Computed values

Within r2SCAN+rVV10, monoclinic Ba3P4Sn2 (space group P21/c) is found to have an electron density of states mass of 1.4 m_e, an effective density of conduction states at 300 K of 4.1e+19 per cm³, a distance to the next conduction band of 0.00 eV, a hole mass of 1.5 m_e, a hole density of states mass of 1.9 m_e and an effective density of valence states at 300 K of 6.3e+19 per cm³.
Within r2SCAN meta-GGA, δ-lithium metaaluminate is found to have an electron density of states mass of 0.46 m_e, an effective density of conduction states at 300 K of 7.8e+18 per cm³, a distance to the next conduction band of 3.35 eV, a hole mass of 1.6 m_e, a hole density of states mass of 5.6 m_e and an effective density of valence states at 300 K of 3.3e+20 per cm³.
Cs2AsBr5 (space group I4mm) was studied in r2SCAN+rVV10, where its electron density of states mass equals 2.1 m_e, its effective density of conduction states at 300 K equals 7.5e+19 per cm³, its distance to the next conduction band equals 0.73 eV, its hole mass equals 2.1 m_e, its hole density of states mass equals 5.0 m_e and its effective density of valence states at 300 K equals 2.8e+20 per cm³.
triclinic C16H9NO2S (space group P-1) was studied in r2SCAN+rVV10, where its electron density of states mass equals 2.5 m_e, its effective density of conduction states at 300 K equals 9.7e+19 per cm³, its distance to the next conduction band equals 0.34 eV, its hole mass equals 3.7 m_e, its hole density of states mass equals 4.0 m_e and its effective density of valence states at 300 K equals 2e+20 per cm³.